GGA-PBEsol run on orthorhombic Co₆GaMn₅ (Cmmm, #65) (remark: without LO-TO splitting) finished: top zone-centre optical mode = 315 cm-1